formula & symmetry & system & functional & remark & result \\
\hline
Ba2YAuO6 & P4/mmm & P4/mmm ordered phase, 67% dissimilar pairs & HSE06 hybrid DFT & doubtful: it includes the strain energy of another functional's geometry & E − E(Fm-3m ordering) 112.2 meV per atom \\
HfZrTa6Ge4 & Amm2 & - & r2SCAN meta-GGA & - & ΔE_f -0.48 eV per atom \\
Ca2HfZrSb4 & P2/m & - & r2SCAN meta-GGA & - & electronic DOS in a window of about ±0.2 eV centered on the Fermi energy 0.173 states/eV per atom \\
TiVSn2S8 & P2/m & (001)-plane biaxial strain: +2%, cell clamped out of plane & HSE06+D3(BJ) & - & magnetization M 0.08 Bohr magnetons per atom \\
Ru3Cu2Co2 & C2/m & - & GGA-PBEsol & - & magnetization M 0.38 Bohr magnetons per atom \\
high-pressure clinoenstatite (MgSiO3) & C2/c & -1% biaxial strain in the (100) plane & revTPSS & - & median optical transition energy 12.79 eV \\
CsIF2 & P6_3/mmc & - & PET-MAD-S 1.6 (machine-learned potential) & without LO-TO splitting & highest optical phonon frequency at Γ 476 cm-1 \\
Cs2Na2Mg4Sb3As & I4mm & - & SCAN & - & ΔE_f -0.62 eV per atom \\
ScInO3 & P2/m & keeping the GaInO3 lattice & GGA-PBEsol & - & electron effective mass m* 0.55 m_0 \\
Pd4CoNi4 & I4/mmm & - & SevenNet-0 (machine-learned potential) & - & B_0 186 GPa \\
Ti4Pt2Si3Ge & Amm2 & - & WC & - & electronic DOS in a window of about ±0.2 eV centered on the Fermi energy 0.630 states/eV per atom \\
TaCoAgAl & F-43m & - & GGA-PBEsol & - & computed bandgap energy 0.00 eV \\